First-principles data

Formula & Case & Method & Remark & Result \\
\hline
amorphous SiO2 with 4.1 OH per nm² & reaction O-H* + Mo(cht)(CO)3 → O-Mo(CO)3(cht·H)* (Mo(cht)(CO)3 = tricarbonyl(cycloheptatriene)molybdenum) at a full inhibitor layer of trimethoxy(propyl)silane (bound by Si(nPr)(OMe)3 + H* → SiC5H13O2* + CH4O; 2.8 per nm²), less one molecule per cell,, 1.45 nm² cell, gas at 10 Pa & transition-state theory on optB88-vdW//r2SCAN+rVV10 & not checked against measurements; an unconfirmed saddle; one patch of a glass that a learned potential made; the product can fall back, so it assumes a further step that takes 1 s; the slab has a lower form; with estimated vibrations & log₁₀ of the net reaction rate per surface site (s⁻¹) at 150 °C, side reactions ignored -7.7; log₁₀ of the net reaction rate per surface site (s⁻¹) at 250 °C, side reactions ignored -8.8; log₁₀ of the net reaction rate per surface site (s⁻¹) at 350 °C, side reactions ignored -9.7 \\
gas-phase reaction Ir(MeCp)(chd) + NH3 → Ir(NH2)(chd) + MeCpH & chd: 1,3-cyclohexadiene & transition-state theory on CCSD(T)//PBE0-D3(BJ) & not checked against measurements; the saddle lies below the separated products; the barrier from the reactants' complex may be much higher & log10 of the reaction frequency per molecule (s⁻¹) in 100 Pa of co-reactant at 200 °C -16.7; log10 of the reaction frequency per molecule (s⁻¹) in 100 Pa of co-reactant at 300 °C -13.4; log10 of the reaction frequency per molecule (s⁻¹) in 100 Pa of co-reactant at 400 °C -11.1 \\
β-Si$_3$N$_4$ & phosphorus–hydrogen complex ($\mathrm{P_{Si}}$–$\mathrm{H_{i}}$), net spin 1 μB at charge -1 and 0 μB at charge -2 & HISS & it has rearranged away from the named sites; one charge is never the lowest (negative U); such values missed their lab check & spectral width of the emission at T = 0 K (h⁺ capture, initial q = -2) 0.67 eV \\
pristine Ru(0001) & RuO4 adsorbed on a full inhibitor layer of benzenethiol (bound by PhSH → C6H5* + S* + ½ H2; 1.9 per nm²), 1.57 nm² cell & transition-state theory on r2SCAN+rVV10 & not checked against measurements; the inhibitors move aside, over an unknown barrier; with estimated vibrations & Arrhenius activation energy for molecular desorption (250 °C) 2.96 eV; log10 of the pre-exponential factor for molecular desorption in s⁻¹ at 250 °C 17.7; common logarithm of k$_{des}$ in s⁻¹ for the molecularly adsorbed species leaving intact at 150 °C -17.5; common logarithm of k$_{des}$ in s⁻¹ for the molecularly adsorbed species leaving intact at 250 °C -10.8; common logarithm of k$_{des}$ in s⁻¹ for the molecularly adsorbed species leaving intact at 350 °C -6.2 \\